DFT-r2SCAN run on P segregant at the Σ3 (111)[1-10] STGB in bcc Mo, solute coverage of one atom per 0.69 nm² (remark: not checked against measurements) finished: free-surface segregation energy, ΔE_seg^FS, relative to substitutional solute in bulk Mo, for the lowest-energy site on either fracture surface (negative = segregation favored) = -2.56 eV
HISS + transition-state theory with r²SCAN prefactors run on H interstitial in low-density amorphous InGaZnO4 (5.53 g/cm³), 168-atom cell, configuration 5 (remark: a learned potential made the glass; the activation energy is too high, to judge by measurements) finished: activation energy of diffusion for the defect in the +1 charge state, 100–400 °C = 1.70 eV, base-10 logarithm of the diffusivity prefactor D0 in cm²/s in the +1 charge state, 100–400 °C = -1.0
r²SCAN+rVV10 run on AlMe3 adsorbed on amorphous SiO2 with 4.1 OH per nm², coverage 0.69 per nm², intact (remark: one small patch, and a learned potential made the glass; the surface is metastable, as it has a lower form; at best metastable, as a reacted form is lower in r2SCAN+rVV10) finished: min. d(Al–O), adsorbate Al to surface O = 1.99 Å, largest change in d(Al–C) from the free to the adsorbed molecule = 0.052 Å
LAK run on SrCu [#194], structure optimized with r2SCAN (remark: without dispersion, so weakly bound layers or chains may lie too far apart) finished: ballistic conductance per unit area across the (0001) plane = 0.331 ×10¹⁵ S/m², ballistic conductance per unit area across the (10-10) plane = 0.366 ×10¹⁵ S/m², ballistic conductance per unit area across the (11-20) plane = 0.364 ×10¹⁵ S/m², ballistic conductance per unit area across the (10-11) plane = 0.373 ×10¹⁵ S/m²
rev-vdW-DF2 run on CH3NH2(ads) → CH3NH(ads) + H(ads) on the Ru(0001) surface (remark: not checked against measurements) finished: reaction energy for separately adsorbed reactants and products = -0.19 eV
scalar-relativistic LDA run on isolated system of one neutral cesium atom and one neutral tungsten atom, lowest-lying state found, central collision (b = 0), energy in the centre-of-mass frame (remark: not checked against measurements) finished: r_min(E = 300 eV) = 1.012 Å, r_min(E = 1000 eV) = 0.756 Å, r_min(E = 3000 eV) = 0.557 Å
HISS run on hexagonal gallium nitride, manganese–vacancy complex (Mn_Ga–V_Ga), overall spin moment 3 μB when the defect charge is -2, 4 μB when it is -3 (remark: a lower electronic state was found; such barriers missed their lab check, and real ones can be far lower) finished: classical barrier to electron trapping by the defect in charge state -2, from configuration-coordinate curves = 0.39 eV, Marcus electron-capture barrier, q = -2 = 0.38 eV, Marcus activation energy for hole capture by the defect in charge state -3 = 1.07 eV
r²SCAN on PBEsol geometries run on W2N [I41/amd], randomly placed Al atoms on W sites, 12.0 per 100 lattice sites, or 18% of the W sites finished: approx. W share of PDOS(EF) = 91 %, approx. N share of PDOS(EF) = 8 %, approx. Al share of PDOS(EF) = 1 %
DFT-HSE06 run on monoclinic HfO2 [P21/c], In on Hf's site next to a vacancy of O, charge -2, spin 1/2, on the O site with 3 Hf at a mean 2.08 Å, about C1 symmetry, nucleus: Hf with 7 O at 2.04 to 2.26 Å, 5.8 Å from the atom with the most spin finished: spin density integrated over the atom's Voronoi cell = 0.007 electrons, atomic d spin population ρd (PAW sphere) = 0.006 electrons
PBEsol (partly with r²SCAN force constants) + T-matrix and Boltzmann transport run on zinc-blende aluminum phosphide, substitutional molybdenum on the aluminum site (Mo_Al), defect charge +1, spin moment 2 μB, concentration 1·10²⁰ cm⁻³, neglecting scattering by free electrons and holes (remark: the same calculation in r2SCAN missed its lab check on dopants that give free carriers; the defect's scattering is probably a little low; leaves out scattering by the defect's spin or reorientation) finished: thermal conductivity (lattice part, 200 K) = 56.7 W/mK, thermal conductivity (lattice part, 400 K) = 31.1 W/mK, thermal conductivity (lattice part, 600 K) = 21.8 W/mK
r²SCAN+rVV10 run on 0.25 ML O(fcc)/Ir(111)-(2×2), C atom (bonded to 3 H and N; C-N 1.35 Å; one of 2 alike) of intact adsorbed ZrCp(NMe2)3, areal coverage of 0.98 per square nanometer finished: C-H bond length (min) = 1.09 Å, d_max(C–H) = 1.29 Å, Δz above the uppermost heavy atom of the adsorbate-free surface = 1.8 Å
DFT-r2SCAN run on ZnO:Hf (P6_3mc, N_Hf = 8.8×10²⁰ cm⁻³, substitutional on 2.08% of the Zn sublattice), non-SOC calculation, ordered array of neutral impurities, host at its undoped r2SCAN lattice constants (remark: not checked against measurements) finished: relative band velocity at EF (doped/undoped, with the dopant-array band-folding correction) = 0.99, unfolded spectral weight at the Fermi level = 98 %, Hf band character at EF = 0.9 %, projection of the pristine host band onto the atom the dopant replaces, at the Fermi surface = 0.9 %